{"formula": "Te₆As₃P₅", "sg": "Pm", "xc": "HSE06+D3(BJ)", "remark": "doubtful: it includes the strain energy of another functional's geometry", "E_mix (ref. Te₃As₄ and Te₃P₄, both R-3m) [meV/atom]": -3.506}